Computed values

Crystal & Case & Functional & Remark & Quadrupole coupling eQVzz/h of ⁴⁷Ti [MHz] \\
\hline
bixbyite indium oxide & complex formed by N on the O site and Ti on the In site, charge +3, spin 1/2, on the In site with 6 O at a mean 2.19 Å, about C1 symmetry, nucleus: Ti with 5 O at 1.94 to 2.00 Å and 1 N at 1.97 Å, part of the defect, 1.97 Å from the atom with the most spin & r2SCAN on HSE06 geometries & not checked against measurements & 44.6 \\